With r2SCAN+rVV10, we obtain for the (100) surface of monoclinic UO2(SO4) (No. 14) a surface formation energy of 0.53 J/m².